Simulation summary

When a 2D sheet of Bi2Sb2SeTe2S3 is calculated with HSE06@PBE, the electron affinity is 4.78 eV.